Simulation summary

formula & space group & functional & result \\
\hline
Ca2CuAlO5 & Ima2 & DFT (r2SCAN) & states at the Fermi level per eV per atom of its element (Ca 3d) 0.001; states at the Fermi level per eV per atom of its element (Cu 3d) 0.13; states at the Fermi level per eV per atom of its element (Al 3p) 0.004; states at the Fermi level per eV per atom of its element (O 2p) 0.027 \\
orthorhombic In2 La5 & Ibam, #72 & DFT (r2SCAN) & nearest neighbours (La–In) 3.30 Å; nearest neighbours (La–La) 3.50 Å \\